Computed values

## TiRh2Al in #139
r²SCAN results
remark: doubtful
Drude plasma energy (in the basal plane): 1.635 eV

## Sc4La in #87
r²SCAN results
remark: doubtful
Drude plasma energy (in the basal plane): 2.814 eV
Drude plasma energy (along c): 3.243 eV
resistivity times mean free path, ρλ (along c): 11.48 10⁻¹⁶ Ω m²

## ZrCuAg in #107, keeping the ZrPdAg lattice
GGA-PBEsol results
remark: doubtful
Drude plasma energy (in the basal plane): 2.263 eV
Drude plasma energy (along c): 1.398 eV

## TiGaAl in P4/nmm
GGA-PBEsol results
remark: doubtful
Drude plasma energy (in the basal plane): 3.190 eV

## CaLaIr in #156
r²SCAN results
remark: doubtful
Drude plasma energy (in the basal plane): 2.068 eV
resistivity times mean free path, ρλ (in the basal plane): 49.02 10⁻¹⁶ Ω m²

## Pt5Au in #189, keeping the Pt5Cu lattice
GGA-PBEsol results
remark: doubtful
Drude plasma energy (in the basal plane): 6.399 eV

## CaLu3 in #187
GGA-PBEsol results
remark: doubtful
Drude plasma energy (in the basal plane): 2.142 eV

## HfRhPtSi in I-4m2, on the lattice of HfRhPtAl
r²SCAN results
remark: doubtful
Drude plasma energy (in the basal plane): 3.320 eV
Drude plasma energy (along c): 3.918 eV
resistivity times mean free path, ρλ (in the basal plane): 11.03 10⁻¹⁶ Ω m²

## TaIrRhIn in #119, keeping the ZrIrRhIn lattice
r²SCAN results
remark: doubtful
Drude plasma energy (in the basal plane): 2.324 eV

## AgInSb in P4/nmm
r²SCAN results
remark: doubtful
Drude plasma energy (in the basal plane): 7.157 eV
Drude plasma energy (along c): 6.276 eV

## Ru2Pt in #189
r²SCAN results
remark: doubtful
Drude plasma energy (in the basal plane): 5.512 eV

## Mg2AuAg in P4/mmm
r²SCAN results
remark: doubtful
Drude plasma energy (in the basal plane): 8.348 eV

## Sc3Ga in #139
r²SCAN results
remark: doubtful
Drude plasma energy (in the basal plane): 2.183 eV

## TiNbP2 in #164
GGA-PBEsol results
remark: doubtful
Drude plasma energy (in the basal plane): 3.912 eV

## RhAl5 in #123
r2SCAN+rVV10 results
remark: doubtful
Drude plasma energy (in the basal plane): 7.239 eV

## LaInN in #129
GGA-PBEsol results
Drude plasma energy (in the basal plane): 4.908 eV
Drude plasma energy (along c): 1.256 eV
resistivity times mean free path, ρλ (mean over directions): 15.50 10⁻¹⁶ Ω m²
resistivity times mean free path, ρλ (in the basal plane): 11.11 10⁻¹⁶ Ω m²
resistivity times mean free path, ρλ (along c): 74.16 10⁻¹⁶ Ω m²

## ZrNiSi4 in #166
r²SCAN results
remark: doubtful
Drude plasma energy (in the basal plane): 2.740 eV
Drude plasma energy (along c): 4.171 eV
resistivity times mean free path, ρλ (along c): 17.45 10⁻¹⁶ Ω m²

## Cu2AgZn in #123
GGA-PBEsol results
remark: doubtful
Drude plasma energy (in the basal plane): 8.932 eV
resistivity times mean free path, ρλ (mean over directions): 7.597 10⁻¹⁶ Ω m²
resistivity times mean free path, ρλ (in the basal plane): 7.160 10⁻¹⁶ Ω m²

## SrInAlGe2 in #156
GGA-PBEsol results
remark: doubtful
Drude plasma energy (in the basal plane): 2.289 eV

## SrMg3Cd2 in P6/mmm
r²SCAN results
remark: doubtful
Drude plasma energy (in the basal plane): 5.050 eV
resistivity times mean free path, ρλ (in the basal plane): 14.42 10⁻¹⁶ Ω m²

## HfIrGe in #187
r²SCAN results
remark: doubtful
Drude plasma energy (in the basal plane): 4.405 eV